Simulation summary

| Compound | Space group | Theory | Density of states within about 0.2 eV of the Fermi level [states/eV per atom] |
|---|---|---|---|
| Zr3Ti3Sn2Ge | P-62m | HISS+SOC | 0.427 |